Calculations on a neutral V_Al center (next to 9 Al and 3 Cu) in TaCuAl₁₀ in P-1 (simulation box of 36 atoms) with PBE yield a D(E) averaged from about 0.4 eV below to about 0.4 eV above EF of 0.390 states/eV per atom. With r2SCAN, we obtain for a (11-20)-oriented surface of CdZnSe₂ in R3m (4.2-Å-thick slab) (remark: doubtful: it includes the strain energy of another functional's geometry) a specific surface energy of 0.29 J m-2. Calculations on a neutral Co_Be center in B2 BeCo (32-atom simulation cell, Co-rich chemical potentials) with PET-OMat-S (machine-learned potential) yield a formation energy of 0.63 eV. With r2SCAN+D3(BJ), we obtain for Sc₄InN₅ in C2/m a V/N of 11.5 Å³/atom. Calculations on CdZnSiS₄ in Imma with PET-MAD-S 1.6+D3(BJ) (machine-learned potential) yield a V/N of 19.1 Å³/atom. Calculations on S substituting for I in CaH12O6I2 in P321 (1 in 4) with PBE0@PBE yield a calculated highest occupied to lowest unoccupied eigenvalue gap of 2.336 eV, a total spin magnetic moment of the cell of 1 μ_B and a maximum spin magnetic moment on a single atom of 0.380 μ_B. Calculations on Ti₆CN₅ in P-1 with r2SCAN yield a D(E) averaged from about 0.4 eV below to about 0.4 eV above EF of 0.383 states/eV per atom. With HSE06@PBE, we obtain for a two-dimensional structure of MoSSe in Cm (layer count 5) (remark: doubtful) an IP of 5.28 eV. Calculations on CdZnTe2 in Pmn21 with PBE yield a V/N of 32.8 Å³/atom. With LDA, we obtain for a B_C center (site 2 of 2) in ε-W₂C (substituted fraction x = 1/9) (remark: doubtful: it includes the strain energy of another functional's geometry) a substitutional energy of -0.27 eV. Calculations on an Ir_Pt center in ZrPtSi₂ in Pmn2₁ (substituted fraction x = 1/8) with PBE (remark: doubtful: it includes the strain energy of another functional's geometry) yield a substitutional energy of -0.14 eV. With PBEsol, we obtain for a (10-11)-cut slab of Mg (thickness ≈ 11 Å, Cd substituted for the outermost Mg) a D(E) averaged from about 0.2 eV below to about 0.2 eV above EF of 0.439 states/eV per atom. With LDA, we obtain for a (111)-oriented surface of fcc Cu (8.4-Å-thick slab) a D(E) averaged from about 0.2 eV below to about 0.2 eV above EF of 0.321 states/eV per atom. Calculations on a Ga_Si center (next to 1 Mo, 5 Si and 4 W) in W₂MoSi₆ in Fmmm (substituted fraction x = 1/18) with PBEsol yield an a-axis length of 4.528 Å, a unit-cell edge length b of 7.864 Å, a lattice constant c of 13.58 Å, a mean distance between the dopant and its 10 nearest neighbours of 2.638 Å and a change in cell volume per atom of 0.636 %. Calculations on a two-dimensional structure of 2H-GaS (layer count 2) with vdW-DF2 yield a conduction-band effective mass of 0.18 mₑ. Calculations on a (101)-oriented surface of KFe₂As₂ in I4/mmm (3.6-Å-thick slab) with PBEsol yield an E_vac − EF of 4.03 eV. With PET-OMAD-S (machine-learned potential), we obtain for Sc2Al3Ga in R-3m a VRH shear modulus G of 60.90 GPa, a Hill Young's modulus EH of 146.7 GPa, a highest phonon frequency at q = 0 for the cell used in the calculation of 452.1 cm-1, a ΔE_mix vs. Fd-3m ScAl₂ and Fd-3m ScGa₂ of -15.53 meV atom⁻¹, a Hill-averaged Poisson ratio of 0.204 and a polycrystalline longitudinal sound velocity of 6.551 km/s. Calculations on MoFeAl6 in C2/m with PBEsol yield a V/N of 14.2 Å³/atom. Calculations on a (110)-oriented surface of Mn₂PtNi in Pmmm (4.2-Å-thick slab) with LDA (remark: doubtful) yield an E_vac − EF of 5.60 eV. With r2SCAN, we obtain for a (100)-oriented surface of LaScTe in P4/nmm (8.9-Å-thick slab) an E_vac − EF of 3.10 eV. Calculations on a (100)-oriented surface of MgCd₂Zn₃O₆ in C2 (10.1-Å-thick slab) with r2SCAN yield an EA of 4.55 eV. With PBEsol, we obtain for a neutral Ir vacancy in IrCu in P-6m2 (36-atom cell) a D(E) averaged from about 0.4 eV below to about 0.4 eV above EF of 1.042 states/eV per atom. Calculations on a neutral V_Pd center in MnP-type PdGe (32-atom simulation cell, Ge-rich chemical potentials) with r2SCAN (remark: doubtful: it includes the strain energy of another functional's geometry) yield a formation energy of 0.75 eV. Calculations on a neutral V_In center (site 2 of 2) in ScInN₂ in P2/m (relative to the pure elements, supercell of 24 atoms) with r2SCAN (remark: doubtful: it includes the strain energy of another functional's geometry) yield a formation energy of 5.41 eV. Calculations on a neutral Se_S center in a sheet of Ga₂SeS (relative to the pure elements, supercell of 36 atoms) with PET-OMat-S (machine-learned potential) yield a formation energy of 0.07 eV. With r2SCAN, we obtain for Ba₂SrSi₆N₂O₁₂ in P3 a density of 4.031 g/cm3, a ⟨dNN⟩ of 1.766 Å, an a-axis length of 7.493 Å, a lattice constant c of 6.361 Å, an average distance from Ba to its 6 nearest neighbors of 2.812 Å and an average distance from Sr to its 6 nearest neighbors of 2.745 Å. With r2SCAN, we obtain for a (110)-oriented surface of NiSi₂ in Fm-3m (9.5-Å-thick slab) (remark: doubtful: it includes the strain energy of another functional's geometry) a specific surface energy of 1.27 J m-2. Calculations on a (11-20)-oriented surface of PbZnS₂ in R3m (5.8-Å-thick slab) with HSE06@PBE yield an EA of 3.40 eV. Calculations on a (101)-cut slab of Hf₂Ge (thickness ≈ 8 Å, Li substituted for the outermost Hf) with PBEsol yield a ⟨dNN⟩ of 2.689 Å, a distance between the outermost atomic planes of 6.717 Å and a distance from a substituted site to the nearest host atom in the film of 2.651 Å. With PBE, we obtain for Zn2Hg2S3Se in Pmm2 a V/N of 24.2 Å³/atom. With PBE+D3(BJ), we obtain for a Br_S center (site 2 of 3) in Ga₄SeS₃ in P3m1 (substituted fraction x = 1/12) (remark: doubtful) a lattice constant c of 15.62 Å. With HSE06@PBE, we obtain for a (001)-oriented surface of BaSiN₂ in Cmce (7.6-Å-thick slab) an IP of 3.92 eV.